{"compound": "Si(100)-(2×1), with one Cl on each dimer atom, then modified (Cl replaced by F: 3.4 per nm²)", "system": "recoil ejection of SiF from the surface, kick along the outward normal to the group SiF as a whole, which has 3 Si-Si bonds to the surface and whose Si lies 1.93 Å below the highest atom, 1.18 nm² cell at 0 K", "method": "RPBE on r2SCAN geometries", "remark": "the same calculation in r2SCAN missed its lab check on differences between elements' cohesive energies", "frozen-geometry removal energy E_rem of neutral SiF [eV]": 5.47}